DFT results

According to r²SCAN+rVV10, P42/nmc-phase ZrO2 with 6.25% La and 6.25% Ga cation substitution, compensated by vacancies on 3.12% of the O sites (fully relaxed, single Zr28La2Ga2O62 SQS) (remark: this method missed its lab check; the polar phase is strongly distorted) has an energy relative to the polar Pca21 phase of -34.0 meV per formula unit.
According to r²SCAN+rVV10, non-polar orthorhombic (Pbcn) HfO2 with Ce on 12.5% of the cation sites, with the dopants filling adjacent cation planes in turn, normal to the polar phase's b axis (stress-free, Hf28Ce4O64 cell) (remark: not checked against measurements) has an energy relative to the polar Pca21 phase of 55.7 meV per formula unit.
According to LDA, Ba-doped monoclinic HfO2 (P21/c) with Ba on 3.12% of cation sites and charge-compensating vacancies on 1.56% of O sites (fully relaxed, single Hf31BaO63 SQS) (remark: not checked against measurements) has an energy relative to the polar Pca21 phase of -33.2 meV per formula unit.
According to r²SCAN, the tetragonal (P42/nmc) phase of HfO2 doped with Y on 12.5% of cation sites, with 3.12% of the O sites vacant for charge compensation (fully relaxed, single Hf28Y4O62 SQS) (remark: the same calculation in r2SCAN+rVV10 missed its lab check; the tetragonal cell is distorted, and is tetragonal only on average) has an energy relative to the polar Pca21 phase of -3.7 meV per formula unit.
According to r²SCAN+rVV10, Bi-substituted Pbca Hf0.5Zr0.5O2 (antipolar orthorhombic), Bi/(all cations) = 18.8%, compensating O vacancy site fraction = 4.69% (fully relaxed, single Hf13Zr13Bi6O61 SQS) (remark: not checked against measurements) has an energy relative to the polar Pca21 phase of 2.1 meV per formula unit.
At the PBEsol level, antipolar orthorhombic HfO2 (Pbca) with 3.12 cat.% Al, 3.12 cat.% Gd and charge-compensating oxygen vacancies (1.56% of O sites) (fully relaxed, single Hf30AlGdO63 SQS) (remark: not checked against measurements) shows an energy relative to the polar Pca21 phase of -17.4 meV per formula unit.
According to r²SCAN, antipolar orthorhombic (Pbca) ZrO2 with La on 6.25% of the cation sites and compensating vacancies on 1.56% of the O sites (stress-free, one quasi-random Zr30La2O63 cell) (remark: not checked against measurements) has an energy relative to the polar Pca21 phase of -2.4 meV per formula unit.
At the HSE06 on r²SCAN+rVV10 geometries level, orthorhombic antipolar HfO2 (space group No. 61, Pbca) containing cerium on 37.5% of its cation sites (fully relaxed, single Hf20Ce12O64 SQS) (remark: not checked against measurements; the polar phase is strongly distorted) shows an energy relative to the polar Pca21 phase of 8.4 meV per formula unit.
At the HSE06 on r²SCAN+rVV10 geometries level, the nonpolar Pbcn phase of Hf0.5Zr0.5O2 with 6.25% cation-site Gd and 3.12% anion-site F substitution (fully relaxed, single Hf15Zr15Gd2O62F2 SQS) (remark: not checked against measurements) shows an energy relative to the polar Pca21 phase of 29.4 meV per formula unit.
According to LDA, the tetragonal P42/nmc phase of ZrO2 in which yttrium replaces 6.25% of the cations, filling consecutive cation planes normal to the polar phase's b axis one at a time, and 1.56% of the oxygen atoms are removed for charge balance (Zr30Y2O63 periodic cell, no epitaxial constraint, relaxed lattice) (remark: the same calculation in r2SCAN+rVV10 missed its lab check) has an energy relative to the polar Pca21 phase of -16.4 meV per formula unit.
According to LDA, orthorhombic antipolar ZrO2 (space group No. 61, Pbca) containing titanium on 3.12% of its cation sites (fully relaxed, single Zr31TiO64 SQS) (remark: not checked against measurements) has an energy relative to the polar Pca21 phase of -12.6 meV per formula unit.
At the r²SCAN+rVV10 level, the tetragonal (P42/nmc) phase of ZrO2 doped with Sr on 9.38% of cation sites, with 4.69% of the O sites vacant for charge compensation (fully relaxed, single Zr29Sr3O61 SQS) (remark: this method missed its lab check; the tetragonal cell is distorted, and is tetragonal only on average; nearer to cubic than to tetragonal) shows an energy relative to the polar Pca21 phase of -77.6 meV per formula unit.
At the PBEsol level, Y/Ta co-doped tetragonal ZrO2 (P42/nmc) with 12.5% Y and 12.5% Ta on the cation sites (fully relaxed, single Zr24Y4Ta4O64 SQS) (remark: the same calculation in r2SCAN+rVV10 missed its lab check) shows an energy relative to the polar Pca21 phase of -7.9 meV per formula unit.
At the r²SCAN level, monoclinic (P21/c) ZrO2 with La on 12.5% of the cation sites and compensating vacancies on 3.12% of the O sites, with the dopants filling adjacent cation planes in turn, normal to the polar phase's a axis (Zr28La4O62 periodic cell, no epitaxial constraint, relaxed lattice) (remark: not checked against measurements; a more distorted form of the stress-free polar phase is lower) shows an energy relative to the polar Pca21 phase of -28.8 meV per formula unit.
At the HSE06 on r²SCAN+rVV10 geometries level, non-polar orthorhombic (Pbcn) HfO2 with Sc on 6.25% of the cation sites, compensating vacancies on 1.56% of the O sites and uncompensated vacancies on 1.56% of the O sites (fully relaxed, single Hf30Sc2O62 SQS) (remark: not checked against measurements) shows an energy relative to the polar Pca21 phase of 25.7 meV per formula unit.
According to HSE06 on r²SCAN+rVV10 geometries, antipolar orthorhombic (Pbca) Hf0.5Zr0.5O2 with La on 6.25% of the cation sites, Y on 6.25% of the cation sites and compensating vacancies on 3.12% of the O sites (stress-free, one quasi-random Hf14Zr14La2Y2O62 cell) (remark: not checked against measurements) has an energy relative to the polar Pca21 phase of 4.1 meV per formula unit.
At the HSE06 on r²SCAN+rVV10 geometries level, Sc-doped monoclinic Hf0.5Zr0.5O2 (P21/c) with Sc on 6.25% of cation sites and charge-compensating vacancies on 1.56% of O sites (fully relaxed, single Hf15Zr15Sc2O63 SQS) (remark: not checked against measurements) shows an energy relative to the polar Pca21 phase of -65.9 meV per formula unit.
At the LDA level, antipolar orthorhombic (Pbca) ZrO2 with La on 3.12% of the cation sites, Al on 3.12% of the cation sites and compensating vacancies on 1.56% of the O sites (stress-free, one quasi-random Zr30LaAlO63 cell) (remark: not checked against measurements) shows an energy relative to the polar Pca21 phase of -17.3 meV per formula unit.
According to r²SCAN+rVV10, antipolar orthorhombic (Pbca) Hf0.5Zr0.5O2 with W on 6.25% of the cation sites and compensating vacancies on 3.12% of the cation sites (stress-free, one quasi-random Zr15Hf14W2O64 cell) (remark: not checked against measurements) has an energy relative to the polar Pca21 phase of -1.5 meV per formula unit.
At the PBEsol level, Lu-Nb co-doped Pbcn HfO2 (3.12 cat.% Lu, 3.12 cat.% Nb) (fully relaxed, single Hf30LuNbO64 SQS) (remark: not checked against measurements) shows an energy relative to the polar Pca21 phase of 60.3 meV per formula unit.
At the r²SCAN level, antipolar orthorhombic (Pbca) Hf0.5Zr0.5O2 with Gd on 6.25% of the cation sites, Si on 3.12% of the cation sites and compensating vacancies on 1.56% of the O sites (stress-free, one quasi-random Zr15Hf14Gd2SiO63 cell) (remark: not checked against measurements) shows an energy relative to the polar Pca21 phase of -1.2 meV per formula unit.
At the r²SCAN+rVV10 level, t-HfO2 (P42/nmc) (σ = 0) (remark: this method missed its lab check) shows an energy relative to the polar Pca21 phase of 81.3 meV per formula unit.
According to r²SCAN+rVV10, Ga/Ta co-doped tetragonal Hf0.5Zr0.5O2 (P42/nmc) with 6.25% Ga and 6.25% Ta on the cation sites (fully relaxed, single Hf14Zr14Ga2Ta2O64 SQS) (remark: this method missed its lab check) has an energy relative to the polar Pca21 phase of 20.9 meV per formula unit.
According to LDA, Mg-doped monoclinic ZrO2 (P21/c) with Mg on 3.12% of cation sites and charge-compensating vacancies on 1.56% of O sites (fully relaxed, single Zr31MgO63 SQS) (remark: not checked against measurements) has an energy relative to the polar Pca21 phase of -38.1 meV per formula unit.